Computed values

Q: What does r²SCAN+rVV10 give for orthorhombic RbTiCl5 (Imm2)?
A: The electron effective mass is 15.00 mₑ.

Task: estimate the r²SCAN+rVV10 result for rhombohedral Ba2TeS (R-3m).
Answer: electron effective mass 0.42 mₑ

Task: estimate the r2SCAN result for CaCeO2Te (I4mm).
Answer: electron effective mass 15.00 mₑ

Q: What does r2SCAN give for AcScO3 (Imma)?
A: The electron effective mass is 0.97 mₑ.

Task: estimate the r²SCAN+U+rVV10 result for tetragonal CsK2MnCl5 (I4/mcm).
Answer: electron effective mass 41.00 mₑ

Q: What does r2SCAN give for monoclinic Bi3ScO6 (P2_1/c)?
A: The electron effective mass is 0.57 mₑ.

Task: estimate the r2SCAN result for CaLaAlO4 (I4mm).
Answer: electron effective mass 0.68 mₑ

Task: estimate the r2SCAN result for ferroelectric CsH2PO4.
Answer: electron effective mass 0.48 mₑ